## tetragonal AgCo in P4/mmm
WC results
remark: doubtful: it includes the strain energy of another functional's geometry
energy of mixing from Ag and Co in the Fm-3m structure: 480.1 meV/atom